First-principles data

MoN (space group Pnma), aluminum replacing molybdenum, chemical potentials bounded by the elemental phases or spontaneous vacancy formation, competing compounds not considered by RPBE on r2SCAN geometries (remark: not checked against measurements; the perfect host can distort, which makes this less sure) => Al impurity formation energy in the Mo-rich limit, referenced to bulk Al -0.35 eV, Al impurity formation energy in the N-rich limit, referenced to bulk Al -0.79 eV
NW (space group Pm-3m), nickel replacing nitrogen, chemical potentials bounded by the elemental phases or spontaneous vacancy formation, competing compounds not considered by PBEsol on r2SCAN geometries (remark: not checked against measurements) => Ni impurity formation energy in the W-rich limit, referenced to bulk Ni 1.87 eV, Ni impurity formation energy in the N-rich limit, referenced to bulk Ni 2.96 eV
amorphous Si2N2O, one H2O molecule, at one cell's lowest site, centred 2.05 Å from the nearest atom of the undisturbed glass, closest contact O to Si 1.91 Å by r2SCAN+rVV10 (remark: not checked against measurements; a learned potential made the glass; for the intact gas, which may also react with the glass) => solution energy E_sol (gas-phase reference, negative = bound) -0.70 eV, ZPE correction to E_sol 0.13 eV
Al2O3 glass, one Ne atom, guest in the most stable position of one cell, its centre 2.58 Å from the nearest atom of the empty glass, nearest guest–host pair Ne–O at 2.65 Å by rev-vdW-DF2 on r2SCAN+rVV10 geometries (remark: not checked against measurements; a learned potential made the glass) => solution energy E_sol (gas-phase reference, negative = bound) 0.17 eV
Al2Au (space group Fm-3m), F at a vacancy trap on the Al sublattice, F 1-fold coordinated to Al, vacancy creation included, F from HF precursor giving off H2, Al removed to its elemental phase by r²SCAN (remark: not checked against measurements) => solution energy without ZPE correction 1.93 eV
Al_i in amorphous MgSiO3, charge +1, Fermi level at the gap centre, ⟨lowest-energy site⟩ averaged over the simulation cells by r²SCAN (remark: not checked against measurements; a learned potential made the glass) => E_sol (ref. bulk Al) -0.96 eV, solution energy with a gas-phase Al atom as reference -4.55 eV
one extra Rh atom in 7% F fluorosilicate glass (SiOF), charge +1, Fermi level at the gap centre, ⟨lowest-energy site⟩ averaged over the simulation cells by r²SCAN (remark: not checked against measurements; the glass is a bond-switching model) => E_sol (ref. bulk Rh) 3.72 eV, solution energy with a gas-phase Rh atom as reference -1.69 eV
TaN (space group P-6m2), B trapped at a vacancy of N, B next to 6 Ta, including the vacancy's formation, B taken from B2H6 with release of H2, removed N referred to the pure element by r²SCAN (remark: not checked against measurements) => solution energy without ZPE correction 3.12 eV, dissolution energy including zero-point vibrational energy 2.81 eV
Ga dissolved interstitially in low-k organosilicate glass (SiCOH) with two CH3 groups for every three Si, charge +2, Fermi level at the gap centre, ⟨lowest-energy site⟩ averaged over the simulation cells by r2SCAN+rVV10 on r2SCAN geometries (remark: not checked against measurements; the glass is a bond-switching model) => E_sol (ref. bulk Ga) 4.63 eV, solution energy with a gas-phase Ga atom as reference 1.60 eV
CNTi2 (space group I4_1/amd), tungsten interstitial, ordered alloy by r²SCAN (remark: not checked against measurements; it pushes an atom of Ti off its site) => dissolution energy of W, referenced to bulk W 10.73 eV
Al_i in amorphous ZnSnO3, charge +3, Fermi level at the gap centre, ⟨lowest-energy site⟩ averaged over the simulation cells by HSE06 on r2SCAN geometries (remark: not checked against measurements; a learned potential made the glass) => solution energy with a gas-phase Al atom as reference -10.68 eV
amorphous hydrogenated silicon with 10 at.% hydrogen content (simulated as H12Si108), one triplet O2 molecule, guest in the most stable position of one cell, its centre 2.39 Å from the nearest atom of the empty glass, nearest guest–host pair O–H at 2.43 Å by r2SCAN+rVV10 (remark: not checked against measurements; a learned potential made the glass; the search can miss sites where the gas takes an electron or reacts; for the intact gas, which may also react with the glass) => solution energy E_sol (gas-phase reference, negative = bound) -0.15 eV, ZPE correction to E_sol 0.02 eV